DFT results

At the r2SCAN level, Yb(CO3)(OH) (P2_12_12_1) shows a size of the spin moment per ytterbium atom with spin-orbit interaction included of 0.86 μ_B and a total spin moment M_spin with spin–orbit coupling (SOC) of 0.92 μB per formula unit.
At the r2SCAN+SOC level, La2SnF8 (C2/m) shows a magnitude of the valence-band spin splitting of 0.00 meV, a linear spin-splitting coefficient for holes of 0.00 eV Å, a spin splitting ΔCB of 0.00 meV and a coefficient α of the linear-in-k spin splitting in the conduction band of 0.00 eV Å.
According to r2SCAN+rVV10, SnSb3 (Pmm2) has a Sn 5s electron count per atom (filled states) of 1.6, a barycentre of the filled part of the Sn 5s band referenced to the Fermi energy of -6.90 eV, a Sn 5p electron count per atom (filled states) of 2.4, a barycentre of the filled part of the Sn 5p band referenced to the Fermi energy of -3.38 eV, a Sb 5s electron count per atom (filled states) of 1.7 and a barycentre of the filled part of the Sb 5s band referenced to the Fermi energy of -9.24 eV.
At the r2SCAN level, PbCuF6 (P-1) shows a Cu–F nearest-neighbor distance of 1.91 Å and a Pb–F nearest-neighbor distance of 2.04 Å.
According to r2SCAN, Ta4VS8 (P6_3/mmc) has a 11 component of the elastic stiffness tensor in Voigt notation of 228 GPa, a 12 component of the elastic stiffness tensor in Voigt notation of 60.0 GPa, a 13 component of the elastic stiffness tensor in Voigt notation of 34.0 GPa, a 33 component of the elastic stiffness tensor in Voigt notation of 134 GPa and a 44 component of the elastic stiffness tensor in Voigt notation of 57.1 GPa.
At the r2SCAN+rVV10 shifted to the HSE06 gap level, K5H3Cl2 (C2/m) shows a direct absorption edge (α = 1 μm⁻¹) of 4.89 eV, a calculated E_onset − Eg of 0.34 eV, a direct absorption edge (α = 10 μm⁻¹) of 5.10 eV, a direct optical absorption coefficient α at λ = 589 nm of 0.00 per μm and an ideal solar cell efficiency for a 0.5 μm thick absorber with direct absorption only of 0.0 %.
According to r2SCAN, CeIrH3 (Cmcm) has a saturation magnetic polarisation Js of 0.20 T and a spin polarization of the density of states at the Fermi level of 60 %.
According to r2SCAN, CuP2 (P2_1/c) has a band gap pressure coefficient of 2.4 meV/GPa, a calculated band gap volume deformation potential of -0.23 eV, a calculated slope of the minimum direct gap vs. ln(V/V0) of 0.09 eV and a bulk modulus −V(∂P/∂V) of 98.6 GPa.
At the r2SCAN level, Ca6Pd5 (Immm) shows an interband contribution to ε2 at 3 eV of 4.5 and an interband contribution to ε2 at 5 eV of 3.8.
According to r2SCAN+SOC, K2LiGaBi2 (Ibam) has a band gap Eg including spin-orbit coupling (r2SCAN) of 0.00 eV.
According to r2SCAN, Na3Au2Sn4 (C2/m) has a volume per atom of 24.9 Å³/atom.
At the r2SCAN level, CaAu4Al8Si (I4/mmm) shows a formation enthalpy of -0.54 eV atom⁻¹.
At the r2SCAN level, InF2 (C2/m) shows a band gap pressure coefficient of 17.2 meV/GPa, a calculated band gap volume deformation potential of -0.68 eV, a calculated slope of the minimum direct gap vs. ln(V/V0) of -2.52 eV and a bulk modulus −V(∂P/∂V) of 39.6 GPa.
According to r2SCAN+rVV10, AgCN (R3m) has a C–N nearest-neighbor distance of 1.16 Å and an Ag–C nearest-neighbor distance of 2.02 Å.
According to r2SCAN, ZrVCo (Imma) has a site-averaged Co spin moment ms in atom-centred spheres of 0.46 μ_B.
At the r2SCAN level, ScTaB4 (Immm) shows a formation enthalpy of -0.95 eV atom⁻¹.